DFT results

At the DFT-LDA level, cubic LiYNiSi [F-43m, cubic] shows an energy of formation of -0.61 eV/atom.
According to DFT (PBEsol), Sr2Ni2Ru2Si3Ge [C2] has an energy of formation of -0.62 eV/atom.
According to HSE06 hybrid DFT, Na3YO3 [Pm-3m] has an energy of formation of -2.20 eV/atom.
At the optB88-vdW level, InGaAt6 [C2] shows an energy of formation of -0.52 eV/atom.
At the DFT (PBEsol) level, monoclinic ordered MgS<sub>0.25</sub>Te<sub>0.5</sub>Se<sub>0.25</sub> [Pm, monoclinic] shows an energy of formation of -1.02 eV/atom.
At the vdW-DF3-opt2 level, hexagonal ordered LaCuGe<sub>0.5</sub>Sn<sub>0.5</sub> [P-6m2, hexagonal] shows an energy of formation of -0.64 eV/atom.
According to SevenNet-l3i5 (machine-learned potential), NaAgCdPbO4 [I-4] has an energy of formation of -0.85 eV/atom.
According to DFT (PBEsol), BaLaTi2O6 [P4/mmm] has an energy of formation of -3.31 eV/atom.
According to PET-OMat-S (machine-learned potential), tetragonal VPtGa<sub>2</sub> [P4/mmm, tetragonal] has an energy of formation of -0.32 eV/atom.
At the vdW-DF level, orthorhombic SrLaIr [Cmcm, orthorhombic] shows an energy of formation of -0.52 eV/atom.
At the PBEsol+SOC level, cubic HfCu<sub>3</sub>S<sub>4</sub> [P-43m, cubic] (remark: doubtful: it includes the strain energy of another functional's geometry) shows an energy of formation of -0.61 eV/atom.
At the rev-vdW-DF2 level, cubic ordered Sr<sub>0.75</sub>Ba<sub>0.25</sub>S [Pm-3m, cubic] shows an energy of formation of -2.32 eV/atom.
According to MACE-MPA-0 (machine-learned potential), monoclinic AlBiO<sub>2</sub> [C2/m, monoclinic] has an energy of formation of -2.04 eV/atom.
At the DFT (PBEsol) level, trigonal Al<sub>3</sub>PBi<sub>2</sub> [P3m1, trigonal] shows an energy of formation of -0.01 eV/atom.
According to SCAN+rVV10, monoclinic La<sub>4</sub>SeO [Cm, monoclinic] (remark: doubtful: it includes the strain energy of another functional's geometry) has an energy of formation of -1.56 eV/atom.
According to DFT (PBEsol), monoclinic Sr<sub>2</sub>CaPbS<sub>4</sub> [P2/m, monoclinic] has an energy of formation of -1.79 eV/atom.
At the DFT (PBEsol) level, tetragonal SrPbCl<sub>4</sub> [P4/mmm, tetragonal] shows an energy of formation of -1.87 eV/atom.
At the optB88-vdW level, orthorhombic Y<sub>2</sub>RuPdZn [Imm2, orthorhombic] (remark: doubtful: it includes the strain energy of another functional's geometry) shows an energy of formation of -0.64 eV/atom.
According to DFT (PBEsol), rhombohedral ordered AlP<sub>0.6</sub>Sb<sub>0.4</sub> [R3m, rhombohedral] has an energy of formation of -0.32 eV/atom.
At the r2SCAN meta-GGA level, cubic ZrCu<sub>2</sub>Ge [Fm-3m, cubic] shows an energy of formation of -0.12 eV/atom.
At the DFT-LDA level, trigonal Zr<sub>2</sub>N<sub>2</sub>S [P-3m1, trigonal] shows an energy of formation of -2.05 eV/atom.
At the DFT-LDA level, trigonal Pb<sub>2</sub>SnSSe<sub>2</sub> [P-3m1, trigonal] shows an energy of formation of -0.52 eV/atom.
At the PBEsol+D3(BJ) level, orthorhombic InSbO<sub>3</sub> [Pna2<sub>1</sub>, orthorhombic] (remark: doubtful: it includes the strain energy of another functional's geometry) shows an energy of formation of -1.42 eV/atom.
At the DFT (PBEsol) level, hexagonal ordered ZnTe<sub>0.25</sub>S<sub>0.75</sub> [P6<sub>3</sub>mc, hexagonal] shows an energy of formation of -0.68 eV/atom.